With r²SCAN+SOC, we obtain for InPd6Hf in P4/mmm an energy of formation of -0.7 eV/atom.